triclinic Co4SbAs3S4 [P1] by optB88-vdW+U (remark: doubtful: it includes the strain energy of another functional's geometry) → formation energy referenced to the Pca21 phases of CoAsS and CoSbS 14.81 meV/atom